formula & space group & system & functional & remark & defect formation energy [eV] \\
\hline
NbWMo2Co12 & Imm2 & neutral vacant cobalt site (site 2 of 6), supercell size: 32 atoms, reference: pure elements & SevenNet-0 (machine-learned potential) & - & 1.72 \\
La2Pd4AgSb3 & P-4m2 & neutral vacant antimony site (4-fold site), supercell size: 30 atoms, reference: pure elements & DFT-PBEsol & - & 2.82 \\
ordered In0.6Al0.4N & Imm2 & neutral native indium interstitial, supercell size: 30 atoms, reference: pure elements & r2SCAN+rVV10 & - & 7.71 \\
Y3Co2Al9 & C2/m & neutral Al-on-Y antisite (12-fold site), 28-atom cell, from the pure elements & DFT-PBEsol & doubtful: it relaxed to a cell whose proportions differ from the given one's by over 8% & 2.58 \\
YPd6Sb4 & P-6m2 & neutral vacant antimony site (6-fold site), supercell size: 33 atoms, reference: pure elements & PET-MAD-S 1.6 (machine-learned potential) & - & 1.33 \\
InGaAsSb & Pmm2 & neutral vacant arsenic site (site 1 of 3), supercell size: 24 atoms, reference: pure elements & DFT-r2SCAN & - & 2.54 \\
WMo3Cu2Al10 & Cmmm & neutral vacant aluminum site (next to 6 Al, 2 Cu, 3 Mo and 1 W), supercell size: 32 atoms, reference: pure elements & MACE-MPA-0 (machine-learned potential) & - & 2.14 \\
MnPd6In & P4/mmm & neutral vacant manganese site, supercell size: 32 atoms, reference: pure elements & r2SCAN+rVV10 & - & 3.14 \\
YAu2Al4Si & P4/nmm & neutral gold on the silicon site, supercell size: 32 atoms, reference: pure elements & DFT-PBEsol & - & -0.26 \\
Ca2Pt3PdSi4 & C222 & neutral native platinum interstitial, supercell size: 30 atoms, reference: pure elements & TPSS & doubtful: it includes the strain energy of another functional's geometry & 1.26 \\
Ta2Nb6AsP7 & Amm2 & neutral native phosphorus interstitial, supercell size: 32 atoms, reference: pure elements & AM05 & doubtful: it includes the strain energy of another functional's geometry & 2.11 \\
LaZnGa3 & P-1 & neutral lanthanum on the zinc site, supercell size: 30 atoms, reference: pure elements & DFT-HSE06 & doubtful: it includes the strain energy of another functional's geometry & 0.43 \\
La2Cu4Zn3Ga & P-4m2 & neutral vacant zinc site (4-fold site), supercell size: 30 atoms, reference: pure elements & DFT-PBEsol & - & 1.12 \\
ordered PbS0.25Se0.75 & Imm2 & neutral lead on the selenium site (site 2 of 2), supercell size: 32 atoms, reference: pure elements & DFT-PBEsol & - & 2.79 \\
Sc2Ga2Al & P4/mbm & neutral vacant aluminum site, supercell size: 30 atoms, reference: pure elements & DFT-r2SCAN & - & 2.11 \\
Ti3V3C5N & P4/mmm & neutral vacant vanadium site (next to 6 C), supercell size: 48 atoms, reference: pure elements & DFT-PBEsol & doubtful: the cell's symmetry or starting geometry may have kept it from a lower structure & 6.44 \\